Compound & Method & Remark & Result \\
\hline
P-4m2 AlInAs2(001) [zincblende (100)] on P43212 ZnP2(001) & r2SCAN+rVV10 with HSE06 band edges & - & valence offset (film less substrate) 0.80 eV; conduction offset (film less substrate) 0.08 eV \\
CuInSe2 (101) with a CuGaSe2 (101) overlayer & r2SCAN+rVV10 & not checked against measurements & valence offset (film less substrate) -0.04 eV; conduction offset (film less substrate) 0.52 eV \\
P4/nmm InBi(001) on R-3m NaTlO2(10-14) & r2SCAN+rVV10 & this method failed a lab check: work of separation & work of separation 0.35 J/m² \\
I4/mmm ZrAl3(101) on F-43m InAs(110) & r2SCAN+rVV10 & - & shortest distance across 2.41 Å; interface dipole 0.07 eV \\
crystalline HfTiC2 on amorphous Al2O3 with 4.5 O/nm² between them & r2SCAN with HSE06 band edges & a learned potential made the glass; doubtful & hole barrier 4.589 eV \\
NiAs2 on H-terminated diamond(110) & r2SCAN with HSE06 band edges & this method failed its lab check & electron barrier 4.91 eV; hole barrier 0.39 eV \\
B-type pentoxide-structured Nb2O5 (111)–Au (001) interface & r2SCAN+rVV10 with HSE06 band edges & - & electron barrier 0.81 eV \\
YH2 on F-terminated diamond(111) & r2SCAN with HSE06 band edges & this method failed its lab check & electron barrier 0.23 eV; hole barrier 5.07 eV \\
Ni3Lu on amorphous HfO2 & r²SCAN & a learned potential made the glass & work function of the parted electrode 3.386 eV; unrelaxed work of separation 3.011 J/m² \\
interface between a-Ta0.7Ho0.3O2.2 and GaN & r2SCAN with hybrid band edges & a learned potential made the glass; 4f levels left out & hole barrier 1.236 eV \\
zircon-structured ZrSiO4 (101)–Ni (111) interface & r2SCAN+rVV10 with HSE06 band edges & - & electron barrier 3.02 eV \\
Co2Si deposited on c-BN (001) & r2SCAN with HSE06 band edges & this method failed its lab check & electron barrier 3.48 eV; hole barrier 2.30 eV \\
BaAg5 (0001)/SrCO3 (001) & r2SCAN+rVV10 & this method failed a lab check: work of separation & work of separation 0.85 J/m² \\
Sr2B2O5 (001) with a CaHCl (001) overlayer & r2SCAN+rVV10 with HSE06 band edges & - & valence offset (film less substrate) -0.72 eV; conduction offset (film less substrate) -1.97 eV \\
PrPt2 (111)/Al2TiO5 (010) & r2SCAN+rVV10 & this method failed a lab check: work of separation & work of separation 1.49 J/m² \\
interface between Sb3Ag and a-ZrO2 & r²SCAN & a learned potential made the glass; this method failed a lab check: effective work function on HfO₂ & effective work function 4.689 eV \\